- Sc2HfCu (P4/mmm): HSE06 bulk elastic modulus 82 GPa
- NiFeMn$_2$ (Pmm2): LDA bulk elastic modulus 323 GPa